| Compound | Space group | Method | Remark | Formation energy from the elements [eV atom⁻¹] | measured |
|---|---|---|---|---|---|
| ice VIII (H2O) | - | LDA | - | -1.3 | H2O (ice, P63/mmc): formation enthalpy -292.72 kJ/mol, or -1.0113 eV/atom (298 K) |
| Hf2TiIrSi4 | Pm | r²SCAN | - | -0.6 | - |
| Mn2CoNi | Pmmm | GGA-PBEsol | - | 0.0 | - |
| WS2 | P21/c | r²SCAN | doubtful: it includes the strain energy of another functional's geometry | -0.6 | WS2 (hexagonal, P63/mmc): formation enthalpy -259.4 kJ/mol (298 K) |
| Hf3Si5C8 | P-4 | r²SCAN | - | -0.2 | - |
| LiAgCuTe2 | C2/m | SevenNet-0 (machine-learned potential) | doubtful: it relaxed to a cell whose proportions differ from the given one's by over 8% | -0.2 | - |
| Mn2HgPb | P4/mmm | GGA-PBEsol | not the ground state; doubtful: it includes the strain energy of another functional's geometry | 0.5 | - |
| Ta3VC4 | Pm-3m | SevenNet-0 (machine-learned potential) | - | -0.5 | - |